1. the reaction N2O* → N2* + O* on Mo(110) precovered with 8.9 Cl per nm², 1.12 nm² cell: r2SCAN+rVV10//rev-vdW-DF2 (remark: the same calculation in rev-vdW-DF2 missed its lab check on clean surfaces' barriers; the layer rearranges into a higher form than its reference, and a lower one may exist; the barrier may be far too high, as the path may not begin at the reactant's lowest pose) reverse activation barrier from the separately adsorbed products 3.37 eV
2. decomposition of surface-bound SiH4 to surface-bound SiH3 and H on Si-terminated PtSi(011) (b < a < c) bearing an Si precoverage of 15.8 per nm², surface cell area 1.58 nm²: RPBE//rev-vdW-DF2 (remark: the surface itself rearranges; the layer rearranges into a lower form than its reference; an adsorbed state may be short-lived; the search may have missed a lower arrangement of the layer) reverse activation barrier from the separately adsorbed products 1.70 eV
3. reaction Al(CH3)3* → Al(CH3)2* + CH3* on Al-terminated RuAl(100) precovered with 1.9 tmm per nm², 1.07 nm² cell, tmm: trimethylenemethane: RPBE//rev-vdW-DF2 reverse activation barrier from the separately adsorbed products 0.90 eV
4. NiCl2* → NiCl* + Cl* on Al/Ni-terminated NiAl(110) with 3.2 preadsorbed CH3CH(CH2)CH3 per nm², surface cell area 0.94 nm²: optB88-vdW//rev-vdW-DF2 (remark: the same calculation in rev-vdW-DF2 missed its lab check on clean surfaces' barriers) reverse activation barrier from the separately adsorbed products 0.69 eV, ΔΔE_TS (covered − clean, each vs. gas phase) 0.15 eV
5. elementary step Rh(C2H4)2* → Rh(C2H4)* + C2H4* on RhAl(110) (Al/Rh termination) precovered with 5.9 AlCl per nm², surface cell area 1.01 nm²: r2SCAN+rVV10//rev-vdW-DF2 (remark: the same calculation in rev-vdW-DF2 missed its lab check on clean surfaces' barriers; an adsorbed state may be short-lived; the barrier may be too high, as the path starts above the reactants' lowest state; the layer rearranges into a higher form than its reference, and a lower one may exist; the barrier may be too low, as DFT didn't follow the whole path) reverse activation barrier from the separately adsorbed products 3.62 eV
6. the reaction Ru(C6H6)(chd)* → Ru(cyclo[CCHCHCHCHCH])(chd)* + H* on Ru(0001) precovered with 2.5 CN per nm², 1.59 nm² cell, chd: 1,3-cyclohexadiene: rev-vdW-DF2 (remark: this method missed its lab check on clean surfaces' barriers; an adsorbate's ring lies on the surface, and has nearly left its metal) reverse activation barrier from the separately adsorbed products 3.59 eV
7. Si3H8* + Br* → SiH3SiH2SiH2* + HBr* on Mo3Si(110) (Si termination, precovered with 7.4 Br per nm²), surface cell area 1.35 nm²: RPBE//rev-vdW-DF2 (remark: the barrier may be too high, as the path starts above the reactants' lowest state; the layer rearranges into a higher form than its reference, and a lower one may exist) reverse activation barrier from the separately adsorbed products 2.60 eV
8. reaction H2* → 2 H* on Ni/Si-terminated NiSi(111) precovered with 6.9 Cl per nm², surface cell area 1.16 nm²: RPBE//rev-vdW-DF2 (remark: the layer rearranges into a higher form than its reference, and a lower one may exist; DFT didn't follow the whole path) reverse activation barrier from the separately adsorbed products 0.54 eV
9. SiH3Cl* → SiH3* + Cl* step on a CoSi(100) slab with Co/Si termination and 1.3 iPr-amd per nm² already adsorbed, 1.56 nm² cell, iPr-amd: N,N'-diisopropylacetamidinate: RPBE//rev-vdW-DF2 (remark: the barrier may be too high, as the path starts above the reactants' lowest state) reverse activation barrier from the separately adsorbed products 0.99 eV, transition-state level on the energy profile, with the gas-phase reactant as zero 0.28 eV
10. reaction HCl* → Cl* + H* on Ni-terminated δ-Ni2Si(100) (axes b < a < c) precovered with 5.7 Cl per nm², surface cell area 1.05 nm²: RPBE//rev-vdW-DF2 reverse activation barrier from the separately adsorbed products 0.70 eV
11. AlH(CH3)2(a) → Al(CH3)2(a) + H(a) on Al-terminated Al3Ta(110) predosed to a coverage of 17.9 Ta atoms/nm², surface cell area 1.4 nm²: RPBE//rev-vdW-DF2 reverse activation barrier from the separately adsorbed products 0.68 eV, transition-state level on the energy profile, with the gas-phase reactant as zero -2.46 eV, ΔΔE_TS (covered − clean, each vs. gas phase) -1.90 eV
12. cleavage of SiH3Cl* into SiH3* + Cl* on a NbSi2(10-12) slab terminated by Si and pre-covered by 3.9 N(CH3)2 per nm², surface cell area 1.53 nm²: RPBE//rev-vdW-DF2 (remark: the surface itself rearranges; the layer rearranges into a higher form than its reference, and a lower one may exist; only an estimate, as no saddle converged) reverse activation barrier from the separately adsorbed products 0.70 eV
13. dissociation of adsorbed HCOOH to adsorbed HCO and OH on the Rh(211) surface with CH2CHCH2 preadsorbed at a coverage of 2.8 nm⁻², surface cell area 1.07 nm²: optB88-vdW//rev-vdW-DF2 (remark: the same calculation in rev-vdW-DF2 missed its lab check on clean surfaces' barriers; an adsorbed state may be short-lived; the layer rearranges into a higher form than its reference, and a lower one may exist) reverse activation barrier from the separately adsorbed products 0.89 eV
14. reaction Si2H6* → SiH3SiH2* + H* on Si-terminated tetragonal MoSi2(112) precovered with 3.6 (Cp) per nm², surface cell area 1.65 nm²: RPBE//rev-vdW-DF2 (remark: the layer rearranges into a higher form than its reference, and a lower one may exist; the search may have missed a lower arrangement of the layer) reverse activation barrier from the separately adsorbed products 0.76 eV, transition-state level on the energy profile, with the gas-phase reactant as zero 1.83 eV
15. Si3H8* → SiH3SiH2SiH2* + H* on Si-terminated tetragonal WSi2(112) with 14.5 preadsorbed Si atoms/nm², surface cell area 1.24 nm²: r2SCAN+rVV10//rev-vdW-DF2 (remark: the same calculation in rev-vdW-DF2 missed its lab check on clean surfaces' barriers; the surface itself rearranges; an adsorbed state may be short-lived; the barrier may be far too high, as the path may not begin at the reactant's lowest pose; the search may have missed a lower arrangement of the layer) reverse activation barrier from the separately adsorbed products 2.03 eV
16. cleavage of SiH2Cl2* into SiH2Cl* + Cl* on a NiSi2(111) slab terminated by Si and pre-covered by 5.2 CH2CHCH2 per nm², surface cell area 1.15 nm²: RPBE//rev-vdW-DF2 (remark: the surface itself rearranges; the layer has a lower arrangement that the search missed; the layer rearranges into a higher form than its reference, and a lower one may exist; the search may have missed a lower arrangement of the layer; the barrier may be too low, as DFT didn't follow the whole path) reverse activation barrier from the separately adsorbed products 1.38 eV
17. CO2* dissociation to CO* + O* on O/Ir(211) with an initial coverage of 9.1 O atoms/nm², surface cell area 1.09 nm²: RPBE//rev-vdW-DF2 (remark: the layer rearranges into a higher form than its reference, and a lower one may exist; the layer has a lower arrangement that the search missed; the search may have missed a lower arrangement of the layer) reverse activation barrier from the separately adsorbed products 1.12 eV
18. the reaction SiH3Cl* → SiH2Cl* + H* on Ru/Si-terminated CsCl-type RuSi(110) precovered with 14.4 Si per nm², 0.97 nm² cell: rev-vdW-DF2 (remark: this method missed its lab check on clean surfaces' barriers; the surface itself rearranges) reverse activation barrier from the separately adsorbed products 1.15 eV
19. reaction SiH3Cl* → SiH2Cl* + H* on Si-terminated CoSi2(111) precovered with 2.7 Me-amd per nm², 1.49 nm² cell, Me-amd: N,N'-dimethylacetamidinate: RPBE//rev-vdW-DF2 (remark: the layer rearranges into a lower form than its reference; the layer has a lower arrangement that the search missed; DFT didn't follow the whole path) reverse activation barrier from the separately adsorbed products 1.22 eV
20. the reaction Al(CH3)3* → Al(CH3)2* + CH3* on Al/Ir-terminated IrAl(110) precovered with 9.8 F per nm², 1.02 nm² cell: r2SCAN+rVV10//rev-vdW-DF2 (remark: the same calculation in rev-vdW-DF2 missed its lab check on clean surfaces' barriers; the surface itself rearranges; an adsorbed state may be short-lived; the layer rearranges into a higher form than its reference, and a lower one may exist; the layer has a lower arrangement that the search missed; the search may have missed a lower arrangement of the layer; may include a further rebuilding of the surface; an earlier saddle may be higher) reverse activation barrier from the separately adsorbed products 0.54 eV
21. reaction IrCl(CO)* → IrCl* + CO* on Si-terminated IrSi(011) (axes b < a < c) precovered with 2.5 Cl per nm², surface cell area 1.57 nm²: optB88-vdW//rev-vdW-DF2 (remark: the same calculation in rev-vdW-DF2 missed its lab check on clean surfaces' barriers) reverse activation barrier from the separately adsorbed products 0.64 eV, ΔΔE_TS (covered − clean, each vs. gas phase) 0.06 eV
22. Si3H8* → SiH3SiH2SiH2* + H* on Si-terminated C54-TiSi2(111) with preadsorbed C6H6 at 1.7 nm⁻², surface cell area 1.82 nm²: RPBE//rev-vdW-DF2 (remark: an adsorbed state may be short-lived; the saddle is mainly another motion than the bond's breaking) reverse activation barrier from the separately adsorbed products 0.38 eV
23. step HF* → F* + H* on the Al-terminated Al3Ti(110) surface with a F precoverage of 15.0 nm⁻², surface cell area 1.4 nm²: rev-vdW-DF2 (remark: this method missed its lab check on clean surfaces' barriers; the surface itself rearranges; the layer rearranges into a higher form than its reference, and a lower one may exist; an adsorbed state may be short-lived; the layer has a lower arrangement that the search missed; the barrier may be too high, as the path starts above the reactants' lowest state; counts from the reactant's rearranged layer; the top may be too high, as its layer is in a higher form than the reactant's; may include a further rebuilding of the surface; a lower path, on which other bonds change too, may exist; the saddle is mainly another motion than the bond's breaking) reverse activation barrier from the separately adsorbed products 3.23 eV